First-principles data

amorphous InGaZnO4 (cooled at 3 K/ps), O atom (bonded to 2 In and 2 Zn; 3.35 Å from the defect) at an O vacancy (charge +2; the missing O was bonded to 1 Ga and 2 Zn; nearest metals Ga at 2.0 Å, Zn at 2.1 Å, Zn at 2.7 Å, Ga at 3.1 Å and Ga at 3.1 Å) | LAK on r2SCAN geometries (remark: such values missed their lab check; a learned potential made the glass; the structure isn't a minimum in HSE06; includes a lasting rearrangement of the glass) | ¹⁷O C_Q: -2.15 MHz